compound  symmetry  theory  result
Pb2ZnO2Cl2  C2/m  r2SCAN + spin-orbit coupling  magnitude of the valence-band spin splitting 0.00 meV; valence-band spin-splitting coefficient α 0.00 eV Å; SOC-induced conduction-band spin splitting 0.00 meV; conduction-band spin-splitting coefficient α 0.00 eV Å
SrYAgTe2S  Cmcm, No. 63  r2SCAN + spin-orbit coupling  magnitude of the valence-band spin splitting 0.00 meV; valence-band spin-splitting coefficient α 0.00 eV Å; SOC-induced conduction-band spin splitting 0.00 meV; conduction-band spin-splitting coefficient α 0.00 eV Å
BaSiO3  C2/c, No. 15  r2SCAN + spin-orbit coupling  magnitude of the valence-band spin splitting 0.00 meV; valence-band spin-splitting coefficient α 0.00 eV Å; SOC-induced conduction-band spin splitting 0.00 meV; conduction-band spin-splitting coefficient α 0.00 eV Å
C9H14O4S  P-1, No. 2  r2SCAN + spin-orbit coupling  magnitude of the valence-band spin splitting 0.00 meV; valence-band spin-splitting coefficient α 0.00 eV Å; SOC-induced conduction-band spin splitting 0.00 meV; conduction-band spin-splitting coefficient α 0.00 eV Å
SbAs  P2_13, No. 198  r2SCAN + spin-orbit coupling  magnitude of the valence-band spin splitting 5 meV; SOC-induced conduction-band spin splitting 41 meV
BaCdSn2F8  P2/m, No. 10  r2SCAN + spin-orbit coupling  magnitude of the valence-band spin splitting 0.00 meV; valence-band spin-splitting coefficient α 0.00 eV Å; SOC-induced conduction-band spin splitting 0.00 meV; conduction-band spin-splitting coefficient α 0.00 eV Å
C9H12N4O3  P-1, No. 2  r2SCAN + spin-orbit coupling  magnitude of the valence-band spin splitting 0.00 meV; valence-band spin-splitting coefficient α 0.00 eV Å; SOC-induced conduction-band spin splitting 0.00 meV; conduction-band spin-splitting coefficient α 0.00 eV Å
Rb3CuGe4  Pmmn, No. 59  r2SCAN + spin-orbit coupling  magnitude of the valence-band spin splitting 0.00 meV; valence-band spin-splitting coefficient α 0.00 eV Å; SOC-induced conduction-band spin splitting 0.00 meV; conduction-band spin-splitting coefficient α 0.00 eV Å
(H3O)2SiF6·2H2O  P2_1/c, No. 14  r2SCAN + spin-orbit coupling  magnitude of the valence-band spin splitting 0.00 meV; valence-band spin-splitting coefficient α 0.00 eV Å; SOC-induced conduction-band spin splitting 0.00 meV; conduction-band spin-splitting coefficient α 0.00 eV Å
BS2F3  C2/c, No. 15  r2SCAN + spin-orbit coupling  magnitude of the valence-band spin splitting 0.00 meV; valence-band spin-splitting coefficient α 0.00 eV Å; SOC-induced conduction-band spin splitting 0.00 meV; conduction-band spin-splitting coefficient α 0.00 eV Å
BaSrZnS3  Pnma  r2SCAN + spin-orbit coupling  magnitude of the valence-band spin splitting 0.00 meV; valence-band spin-splitting coefficient α 0.00 eV Å; SOC-induced conduction-band spin splitting 0.00 meV; conduction-band spin-splitting coefficient α 0.00 eV Å
CaBi2O5  C2/c, No. 15  r2SCAN + spin-orbit coupling  magnitude of the valence-band spin splitting 0.00 meV; valence-band spin-splitting coefficient α 0.00 eV Å; SOC-induced conduction-band spin splitting 0.00 meV; conduction-band spin-splitting coefficient α 0.00 eV Å
AgCdScCl6  P-31c, No. 163  r2SCAN + spin-orbit coupling  magnitude of the valence-band spin splitting 0.00 meV; valence-band spin-splitting coefficient α 0.00 eV Å; SOC-induced conduction-band spin splitting 0.00 meV; conduction-band spin-splitting coefficient α 0.00 eV Å
Ra2OAtF  C2/m  r2SCAN + spin-orbit coupling  magnitude of the valence-band spin splitting 0.00 meV; valence-band spin-splitting coefficient α 0.00 eV Å; SOC-induced conduction-band spin splitting 0.00 meV; conduction-band spin-splitting coefficient α 0.00 eV Å
Li4In3RhO8  R-3m, No. 166  r2SCAN + spin-orbit coupling  magnitude of the valence-band spin splitting 0.00 meV; valence-band spin-splitting coefficient α 0.00 eV Å; SOC-induced conduction-band spin splitting 0.00 meV; conduction-band spin-splitting coefficient α 0.00 eV Å
2H-LiNbS2  -  r2SCAN + spin-orbit coupling  magnitude of the valence-band spin splitting 0.00 meV; valence-band spin-splitting coefficient α 0.00 eV Å; SOC-induced conduction-band spin splitting 0.00 meV; conduction-band spin-splitting coefficient α 0.00 eV Å
Ca4Zn3F14  P-62m, No. 189  r2SCAN + spin-orbit coupling  magnitude of the valence-band spin splitting 0.00 meV; SOC-induced conduction-band spin splitting 0.00 meV
Ca2Ga2GeO7  P2_1, No. 4  r2SCAN + spin-orbit coupling  magnitude of the valence-band spin splitting 0.00 meV; SOC-induced conduction-band spin splitting 0.00 meV
Sr3AgSbO6  R-3c, No. 167  r2SCAN + spin-orbit coupling  magnitude of the valence-band spin splitting 0.00 meV; valence-band spin-splitting coefficient α 0.00 eV Å; SOC-induced conduction-band spin splitting 0.00 meV; conduction-band spin-splitting coefficient α 0.00 eV Å
CsMgScI6  P312, No. 149  r2SCAN + spin-orbit coupling  magnitude of the valence-band spin splitting 0.00 meV; SOC-induced conduction-band spin splitting 0.00 meV
Zn2(BO3)Br  R-3c, No. 167  r2SCAN + spin-orbit coupling  magnitude of the valence-band spin splitting 0.00 meV; valence-band spin-splitting coefficient α 0.00 eV Å; SOC-induced conduction-band spin splitting 0.00 meV; conduction-band spin-splitting coefficient α 0.00 eV Å
Cs2TiO(P2O7)  Pnma, No. 62  r2SCAN + spin-orbit coupling  magnitude of the valence-band spin splitting 0.00 meV; valence-band spin-splitting coefficient α 0.00 eV Å; SOC-induced conduction-band spin splitting 0.00 meV; conduction-band spin-splitting coefficient α 0.00 eV Å
CsCaInS3  Cmcm  r2SCAN + spin-orbit coupling  magnitude of the valence-band spin splitting 0.00 meV; valence-band spin-splitting coefficient α 0.00 eV Å; SOC-induced conduction-band spin splitting 0.00 meV; conduction-band spin-splitting coefficient α 0.00 eV Å
SrCPH6I3  Pm, No. 6  r2SCAN + spin-orbit coupling  magnitude of the valence-band spin splitting 9 meV; valence-band spin-splitting coefficient α 0.11 eV Å; SOC-induced conduction-band spin splitting 0.00 meV; conduction-band spin-splitting coefficient α 0.07 eV Å